Calculated properties

We ran r2SCAN+rVV10 on an unsupported 8-cation-layer ZrO2 (001) slab cleaved from the tetragonal P42/nmc phase (indexed on a 3.6 × 3.6 × 5.2 Å cell, with 2 H2O taken up on each face per 26 Å² cell) (remark: not checked against measurements; it may have no barrier to the lower form; only metastable) and found that its surface stress along the cell's 5.08 Å edge (positive if tensile) is -1.82 N/m, its surface stress perpendicular to the cell's 5.08 Å edge (positive if tensile) is -1.81 N/m and its magnitude of the shear surface stress along the cell's 5.08 Å edge is 1.34 N/m.